Simulation summary

## Sc4InN5 (Immm), Hf substituting for Sc (site 2 of 2), 12.5% Hf
r2SCAN results
lattice constant a: 3.215 Å
lattice constant b: 4.535 Å
lattice constant c: 16.07 Å
mean distance from the doped site to its 6 nearest neighbours: 2.220 Å
change in volume per atom: -0.021 %